We ran PBEsol on MnAs₂O₄ (space group P4₂/mbc) (remark: not the ground state) and found that its magnetic moment is 0.71 Bohr magnetons per atom.